When neutral antisite copper on the gallium sublattice (CuGa) (site 3 of 3) in Ca$_2$Ni$_3$CuGa$_4$ in P-4m2 (supercell size: 30 atoms) is calculated with r2SCAN, the mean outward relaxation of the nearest neighbours around the defect is -0.112 Å and the largest host-atom relaxation distance is 0.344 Å. We ran r2SCAN on a neutral Ag vacancy (next to 9 Ag and 5 Ti) in Ti3Ag4 in I4/mmm (35-atom cell) and found that its mean outward relaxation of the nearest neighbours around the defect is -0.073 Å and its largest host-atom relaxation distance is 0.212 Å. We ran r2SCAN on a neutral vacancy on the boron sublattice in CuPd3SrB in P6/mmm (36-atom cell) and found that its mean outward relaxation of the nearest neighbours around the defect is 0.022 Å and its largest host-atom relaxation distance is 0.120 Å. When neutral antisite iridium on the nickel sublattice (IrNi) in CaIrNi in C2/m (supercell size: 36 atoms) is calculated with r2SCAN, the mean outward relaxation of the nearest neighbours around the defect is 0.023 Å and the largest host-atom relaxation distance is 0.041 Å. When a neutral Mg vacancy in MgZn2O3 in Pmn21 (48-atom cell) is calculated with r2SCAN, the mean outward relaxation of the nearest neighbours around the defect is 0.242 Å and the largest host-atom relaxation distance is 0.278 Å. We ran r2SCAN on a neutral phosphorus monovacancy (VP) (site 3 of 4) in InAl$_5$P$_4$As$_2$ in Pm (supercell size: 24 atoms) and found that its mean outward relaxation of the nearest neighbours around the defect is -0.160 Å and its largest host-atom relaxation distance is 0.422 Å. We ran PBEsol on a neutral gold monovacancy (VAu) (next to 8 Au, 2 Ga and 2 Zn) in Au$_6$ZnGa in C2/m (supercell size: 32 atoms) and found that its mean outward relaxation of the nearest neighbours around the defect is -0.070 Å and its largest host-atom relaxation distance is 0.118 Å. When a neutral lead monovacancy (VPb) (next to 2 Se and 4 Te) in Pb$_5$Se$_4$Te in I4/mmm (supercell size: 30 atoms) is calculated with r2SCAN, the mean outward relaxation of the nearest neighbours around the defect is 0.050 Å and the largest host-atom relaxation distance is 0.881 Å. When a neutral calcium monovacancy (VCa) in CaMn$_2$NAs in Cmcm (supercell size: 30 atoms) is calculated with r2SCAN, the mean outward relaxation of the nearest neighbours around the defect is 0.197 Å and the largest host-atom relaxation distance is 0.203 Å. We ran r2SCAN on a neutral O vacancy (site 9 of 12) in MoO3 in P1 (32-atom cell) and found that its mean outward relaxation of the nearest neighbours around the defect is -0.009 Å and its largest host-atom relaxation distance is 0.578 Å. When neutral antisite gallium on the aluminum sublattice (GaAl) (site 2 of 3) in Ga$_3$Al$_3$N$_2$P$_4$ in Pm (supercell size: 24 atoms) is calculated with r2SCAN (remark: doubtful: the result may have an error that comes from the set-up or the analysis), the mean outward relaxation of the nearest neighbours around the defect is 0.070 Å. When neutral antisite indium on the potassium sublattice (InK) in K$_2$NaInAs$_2$ in C2/c (supercell size: 24 atoms) is calculated with r2SCAN, the mean outward relaxation of the nearest neighbours around the defect is -0.045 Å and the largest host-atom relaxation distance is 0.241 Å. When a neutral silver monovacancy (VAg) in CoAg$_3$C$_6$N$_6$ in P-31m (supercell size: 32 atoms) is calculated with r2SCAN, the mean outward relaxation of the nearest neighbours around the defect is -0.053 Å and the largest host-atom relaxation distance is 0.734 Å. When a neutral Sn vacancy (site 3 of 8) in Sn8Ge2S9Se in P1 (40-atom cell) is calculated with PBEsol, the mean outward relaxation of the nearest neighbours around the defect is 0.077 Å and the largest host-atom relaxation distance is 0.182 Å. We ran r2SCAN on a neutral W-on-Ru antisite (site 1 of 3) in WMo2Ru5 in Fmm2 (32-atom cell) and found that its mean outward relaxation of the nearest neighbours around the defect is 0.027 Å and its largest host-atom relaxation distance is 0.067 Å. We ran r2SCAN on a neutral oxygen monovacancy (VO) (site 2 of 3) in Mg$_4$Zn$_3$O$_7$ in R3 (supercell size: 28 atoms) and found that its mean outward relaxation of the nearest neighbours around the defect is -0.075 Å and its largest host-atom relaxation distance is 0.245 Å. We ran r2SCAN on a neutral scandium monovacancy (VSc) (3-fold site) in Sc$_5$Ni$_2$Sn in Fmmm (supercell size: 32 atoms) and found that its mean outward relaxation of the nearest neighbours around the defect is 0.237 Å and its largest host-atom relaxation distance is 0.692 Å. We ran PBEsol on a neutral barium monovacancy (VBa) (site 2 of 2) in Ba$_3$Sc$_2$NbO$_9$ in P-3m1 (supercell size: 30 atoms) and found that its mean outward relaxation of the nearest neighbours around the defect is 0.046 Å and its largest host-atom relaxation distance is 0.095 Å. We ran r2SCAN on a neutral Pt vacancy (site 2 of 3) in La2Pt4Ga3Al in P-4m2 (30-atom cell) and found that its mean outward relaxation of the nearest neighbours around the defect is -0.184 Å and its largest host-atom relaxation distance is 0.230 Å. When neutral antisite titanium on the hafnium sublattice (TiHf) (site 2 of 2) in Hf$_3$TiN$_4$ in P4/mmm (supercell size: 32 atoms) is calculated with r2SCAN, the mean outward relaxation of the nearest neighbours around the defect is -0.010 Å and the largest host-atom relaxation distance is 0.025 Å. We ran r2SCAN on a neutral sodium monovacancy (VNa) (site 1 of 2) in NaMoO$_2$ in P-1 (supercell size: 32 atoms) and found that its mean outward relaxation of the nearest neighbours around the defect is 0.042 Å and its largest host-atom relaxation distance is 0.181 Å. When a neutral strontium monovacancy (VSr) in SrAu$_4$Sb in F-43m (supercell size: 24 atoms) is calculated with r2SCAN, the mean outward relaxation of the nearest neighbours around the defect is -0.146 Å and the largest host-atom relaxation distance is 0.403 Å. When a neutral germanium monovacancy (VGe) (next to 2 S and 4 Te) in Sn$_3$Ge$_3$STe$_5$ in P1 (supercell size: 24 atoms) is calculated with PBEsol, the mean outward relaxation of the nearest neighbours around the defect is 0.065 Å and the largest host-atom relaxation distance is 0.352 Å. When neutral antisite silver on the aluminum sublattice (AgAl) in LiAgAl$_2$Se$_4$ in I-42m (supercell size: 40 atoms) is calculated with r2SCAN, the mean outward relaxation of the nearest neighbours around the defect is 0.212 Å and the largest host-atom relaxation distance is 0.216 Å.